DFT results

ScRu (Pm-3m) (on the lattice of ScPt) was studied in PBE, where its bulk modulus equals 99 GPa.

GaInAsSb (R3m) was studied in r²SCAN+SOC, where its bulk modulus equals 55 GPa.

AlGa2ScN4 (Pm) was studied in PET-MAD-S 1.6 (machine-learned potential), where its bulk modulus equals 178 GPa.

InNbC2 (P3m1) (P3m1 order with 38% unlike pairs) was studied in MACE-MPA-0 (machine-learned potential), where its bulk modulus equals 124 GPa.